Simulation summary

HSE06-D3(BJ)//r2SCAN+rVV10 gives the reaction O-H* + Ru(tmm)(CO)3 → O-Ru(CO)3(tmm·H)* (Ru(tmm)(CO)3 = tricarbonyl(trimethylenemethane)ruthenium) at a full inhibitor layer of pivalic acid (bound by tBuCOOH + OH* → C5H9O2* + H2O; 0.7 per nm²) on methylated amorphous SiO2 with 2.8 Si-CH3/nm² and 1.4 OH/nm² (model of SiOCH) (1.45 nm² periodic slab model) (remark: not checked against measurements; one patch of a glass that a learned potential made; the slab may have a lower form) a saddle-point energy relative to the isolated reactants of 0.95 eV, an energy barrier with respect to the adsorbed state of 1.58 eV, a ΔE_TS, inhibited minus uninhibited surface, each at its best site of 0.51 eV and a ΔE, separated reactants → adsorbed products of -0.09 eV.